Computed values

Within PBEsol, Sr2RuTaO6 (P4/mmm) is found to have a formation energy per atom of -2.56 eV/atom.
Within PBE+D3, MgZn4CdTe6 (C2) (remark: doubtful: it includes the strain energy of another functional's geometry) is found to have a formation energy per atom of -0.48 eV/atom.